Calculated properties

Task: estimate the HSE result for a chromium atom occupying a gallium lattice site (Cr_Ga) in ZB GaAs (net charge: -1, number of unpaired electrons: 4) (remark: rough, as its electronic state depends on the k-points).
Answer: shortest Cr–As distance around Cr (×4) 2.49 Å and Cr–As bond-stretching stiffness for each of the 4 As atoms closest to Cr 6.0 eV/Å²